At the r2SCAN+rVV10 level, a C atom (in C6H18N3O3Sn; bonded to 3 H and N; one of 5 alike) of the adsorbed product of the step O-Sn(NMe2)3* + O3 → O-Sn(NMe2)2(NMeCH2-OOOH)* (earlier: Sn(NMe2)4 binds at O-H and loses NMe2 as HNMe2) on α-cristobalite SiO2(101) with 4.9 Q³ silanols/nm² (adsorbed at a surface density of 0.61 × 10¹⁴ per cm²) (remark: the product may have lower forms) shows a shortest bond length C-H of 1.09 Å, a longest bond length C-H of 1.10 Å, a bond length C-N of 1.47 Å and a height above the adsorbate-free surface's top heavy atom of 1.6 Å.

According to r2SCAN with a full core hole, an O atom (neighbours Ga at 1.82 Å (which has 4 O), In at 2.19 Å (5 O), In at 2.22 Å (5 O)) in a-InGaZnO4 at a low density of 4.75 g/cm³ (defect-free, melt-quenched sample 4, broadened by 1 eV, energy scale aligned to the experimental peak of ZnO) (remark: not checked against measurements; a learned potential made the glass) has a peak cross-section of the O K-edge absorption (1st of 3 peaks) of 1.01 Mb, a peak cross-section of the O K-edge absorption (2nd of 3 peaks) of 0.84 Mb and a peak cross-section of the O K-edge absorption (3rd of 3 peaks) of 0.42 Mb.

According to PBEsol + Boltzmann transport, Al-terminated θ-CuAl2(001) with a flat, clean surface (p(1×1) cell) (remark: the same calculation in r2SCAN missed its lab check on pure metals) has a diffuseness 1 - p of electron scattering (share of drift momentum lost, 0 if specular) of 0.176, an added resistivity times thickness per surface of a thick film of 3.34 μΩ cm nm, a diffuseness 1 - p of electron scattering (share of drift momentum lost, 0 if specular) (before relaxation) of 0.178 and an added resistivity times thickness per surface of a thick film (if it were fully diffuse) of 18.98 μΩ cm nm.

At the DFT-r2SCAN level, Sn at an Ta site in a-TaN (averaged over sites) (remark: not checked against measurements; a learned potential made the glass) shows a substitution energy (against bulk Sn and bulk Ta) of 3.61 eV.

At the ωB97X-D3(BJ) level, the reactant complex of the gas-phase silylation GaF3 + SiH4 → Ga(SiH3)F2 + HF (singlet) shows a Ga-F distance (bond that the reaction breaks) of 1.75 Å, a Ga-F Mayer bond order (bond that the reaction breaks) of 0.96, a H-Si distance (bond that the reaction breaks) of 1.53 Å, a H-Si Mayer bond order (bond that the reaction breaks) of 0.73, a Ga-Si distance (bond that the reaction forms) of 2.98 Å and a Ga-Si Mayer bond order (bond that the reaction forms) of 0.14.

At the scalar-relativistic r2SCAN level, an isolated Sb⁰–W⁰ atom pair (lowest-energy electronic state found) shows a highest occupied orbital energy (0.9 Å apart) of -4.98 eV, a highest occupied orbital energy (1 Å apart) of -4.99 eV, a highest occupied orbital energy (1.1 Å apart) of -4.97 eV, a highest occupied orbital energy (1.2 Å apart) of -4.79 eV, a highest occupied orbital energy (1.3 Å apart) of -4.70 eV and a highest occupied orbital energy (1.4 Å apart) of -4.48 eV.

According to transition-state theory on ωB97M-V//r2SCAN+rVV10, dimethylbis(methylcyclopentadienyl)hafnium adsorbed on a full inhibitor layer of bis(dimethylamino)dimethylsilane (bound by SiMe2(NMe2)2 + H* → SiC4H12N* + C2H7N; 1.7 per nm²), less one molecule per cell, on amorphous HfO2 with 6.7 OH/nm² (surface cell area 1.19 nm²) (remark: not checked against measurements; one patch of a glass that a learned potential made; with estimated vibrations) has a Arrhenius activation energy of molecular desorption (250 °C) of 1.33 eV, a log10 of the rate constant of molecular desorption in s⁻¹ (150 °C) of 2.5, a log10 of the rate constant of molecular desorption in s⁻¹ (250 °C) of 5.6 and a log10 of the rate constant of molecular desorption in s⁻¹ (350 °C) of 7.6.

According to transition-state theory on r2SCAN+rVV10, the reaction AsH3(g) + Cl* → AsH2* + HCl(g) (exchange with a surface group; the two bonds swap partners) at a surface Si atom on Cl-terminated Si(111) (cell area 1.15 nm²) (remark: not checked against measurements) has a log10 of the rate of crossing the barrier in s⁻¹ (from the gas at 1 Torr, per free site, 400 °C) of -15.8, a log10 of the rate of crossing the barrier in s⁻¹ (from the gas at 1 Torr, per free site, 600 °C) of -11.6, a log10 of the rate of crossing the barrier in s⁻¹ (from the gas at 1 Torr, per free site, 800 °C) of -9.0 and a log10 of the rate of crossing the barrier in s⁻¹ (from the gas at 1 Torr, per free site, 1000 °C) of -7.2.

At the DFT-PBEsol level, (0001) cleavage through a layer of substitutional Y on Co sites in hexagonal cobalt (Co) in P6_3/mmc, #194 (1 Y per 4 primitive in-plane unit cells (planar density 4.78 × 10¹⁴ cm⁻²), electrically neutral cell, fracture plane between layers initially 1.98 Å apart) (remark: this method missed its lab check) shows a change in the relaxed work of separation per Y atom (its segregation energy from the crystal to the new surface, negative if it embrittles) of -3.12 eV and a relative change in the relaxed work of separation (from the pure crystal's) of -47.2 %.

At the r2SCAN+rVV10 level, the ligand transfer F* + BCl3 → Cl* + BFCl2, which hands Cl to a top Al atom (originally bonded to 6 F; already with 1 Cl in place of as many F) on α-AlF3(01-12), six-coordinated site (1.92 nm² supercell) (remark: the ligand ends on another atom) shows a Cl-Al distance in the product between the atoms that were meant to bond of 4.60 Å.

According to RPBE on rescaled r2SCAN geometries, a free-standing 0.84 nm thick (001) film of NiSi in Pnma (12 atomic layers, both faces Si-terminated and cut 0.59 Å above the next Ni layer, with 5.9 Cl atoms/nm² adsorbed in an ordered layer on the top face, 300 K, current along [010]) (remark: not checked against measurements) has a ballistic conductance per width (Fermi level shifted by -0.2 eV) of 5.98 G₀/nm, a ballistic conductance per width (Fermi level shifted by -0.1 eV) of 6.16 G₀/nm, a ballistic conductance per width (Fermi level shifted by +0.1 eV) of 6.60 G₀/nm and a ballistic conductance per width (Fermi level shifted by +0.2 eV) of 6.55 G₀/nm.

According to ωB97M-V/SMD//B3LYP-D4, the reaction of the OH⁻ anion with InCl2(H2O)–AsH2 (model compound for InAs) that cleaves the In–As linkage in water (microsolvated by 3 additional H2O, c(etchant) = 1 mol/L, bond hydrolysis) (remark: this method missed its lab check; includes the metal's uptake of water; the metal may hold too few waters) has an electronic energy of the reactant complex relative to the separated reactants of -114.3 kJ/mol, an electronic energy of the first transition state relative to the separated reactants (3 H transfers) of 9.5 kJ/mol, an electronic energy of the intermediate relative to the separated reactants (with the bond whole and no new group other than water on the metal) of -55.3 kJ/mol, an electronic energy of the second transition state relative to the separated reactants (In-As breaks) of -51.4 kJ/mol and an electronic energy of the product complex relative to the separated reactants of -60.9 kJ/mol.

At the PBE0-D3(BJ) on r2SCAN+rVV10 geometries level, the reaction Si-CH3 + NH3 → Si-NH2 + CH4 of one molecule with one Si-CH3 bond in carbon-doped oxide (SiCOH) with two CH3 for every three Si (amorphous Si27C18O45H54 model) (attack at the Si of one SiO3C1 unit, 1.83 Å bond picked for low final-state energy, leaving C attached to 3 H and 1 Si at 110°, 111° and 113° to this bond) (remark: not checked against measurements; the glass is a bond-switching model) shows an energy of the molecule beside the bond before it reacts (relative to the free gas and the empty glass) of -0.21 eV.

According to harmonic transition-state theory on optB88-vdW//rev-vdW-DF2, the reaction MoH2Cp2* + H* → MoHCp2* + H2* on Mo(111) (remark: the same calculation in rev-vdW-DF2 missed its lab check on barriers; the barrier may be far too high, as the path may not begin at the reactant's lowest pose) has a log10 of the forward rate constant in s⁻¹ (200 °C, per site at unit coverages) of -0.1, a log10 of the forward rate constant in s⁻¹ (300 °C, per site at unit coverages) of 2.2, a log10 of the forward rate constant in s⁻¹ (400 °C, per site at unit coverages) of 3.9 and a log10 of the backward rate constant in s⁻¹ (300 °C, per site at unit coverages) of -4.3.

At the transition-state theory on rev-vdW-DF2//r2SCAN+rVV10 level, the reaction [C2H5S]* + Hf(NMe2)4 → NMe2* + [C2H5S]Hf(NMe2)3 (Hf(NMe2)4 = tetrakis(dimethylamido)hafnium) at a full inhibitor layer of diethyl sulfide (bound by Et2S → C2H5S* + C2H5*; 2.5 per nm²), less one molecule per cell, on bare (0001) face of ruthenium (lateral cell area 1.57 nm², under 10 Pa of gas) (remark: not checked against measurements; no saddle was found; the products lie above the transition state; with estimated vibrations) shows a log10 of the net rate per site in s⁻¹, ignoring competing reactions (150 °C) of -12.1, a log10 of the net rate per site in s⁻¹, ignoring competing reactions (250 °C) of -9.2 and a log10 of the net rate per site in s⁻¹, ignoring competing reactions (350 °C) of -7.2.

According to harmonic transition-state theory on optB88-vdW//rev-vdW-DF2, the reaction SiH* → H* + Si* on Si-terminated tetragonal MoSi2(112) (remark: the same calculation in rev-vdW-DF2 missed its lab check on barriers; the saddle is mainly another motion than the bond's breaking) has a log10 of the backward rate constant in s⁻¹ (300 °C, per site at unit coverages) of 5.5.